Simulation summary

Crystal & Space group & Functional & Result \\
\hline
Na$_2$CuAsS$_4$ & I$\bar{4}$, no. 82 & r²SCAN & unsigned quadrupole coupling constant (QCC) of As 12.3 MHz; highest ν$_{NQR}$(As) 6.15 MHz; V$_{zz}$ at the S nucleus 21.0 ×10²¹ V/m²; S quadrupolar asymmetry parameter η$_Q$ 0.14; unsigned quadrupole coupling constant (QCC) of S 35.2 MHz; highest ν$_{NQR}$(S) 17.6 MHz \\
La4N2BrCl & P-6m2 & r²SCAN & unsigned quadrupole coupling constant (QCC) of Br 67.6 MHz; highest ν$_{NQR}$(Br) 33.8 MHz; V$_{zz}$ at the Cl nucleus 2.40 ×10²¹ V/m²; Cl quadrupolar asymmetry parameter η$_Q$ 0.00; unsigned quadrupole coupling constant (QCC) of Cl 4.75 MHz; highest ν$_{NQR}$(Cl) 2.38 MHz \\